Computed values

| crystal | space group | functional | result |
|---|---|---|---|
| SrPt4B4 | I4/m | r²SCAN | single-crystal elastic constant C11 269 GPa; single-crystal elastic constant C12 159 GPa; single-crystal elastic constant C13 143 GPa; single-crystal elastic constant C33 219 GPa; single-crystal elastic constant C44 21.2 GPa; single-crystal elastic constant C66 48.9 GPa |
| BaRu2Si2 | Fddd | r²SCAN | mean atomic volume 20.3 Å³/atom |
| C2H5N4Cl | P21 | r2SCAN+rVV10 | electron effective mass along the a axis 1.6 m_e; effective electron mass in the b direction 15 m_e |
| Gd6Co2Ga | Immm | r²SCAN | n(Gd 5d) per atom summed over filled states 2.2; gadolinium 5d band centre (filled states only, Fermi level at zero) -1.53 eV; n(Gd 4f) per atom summed over filled states 7.0; gadolinium 4f band centre (filled states only, Fermi level at zero) -5.35 eV; n(Co 3d) per atom summed over filled states 7.8; cobalt 3d band centre (filled states only, Fermi level at zero) -2.02 eV |
| Cs2CaSnBr6 | Fm-3m | r2SCAN+rVV10 | heat of formation -1.78 eV atom⁻¹ |
| CsCdUI6 | P312 | r2SCAN+U | heat of formation -1.20 eV atom⁻¹ |
| Ir2S3 | Pbcn | r²SCAN | avg. Bader charge (Ir) 0.59 e; avg. Bader charge (S) -0.39 e |
| LaCu2Sb2O4Se2 | I4/mmm | r2SCAN+rVV10 | heat of formation -1.50 eV atom⁻¹ |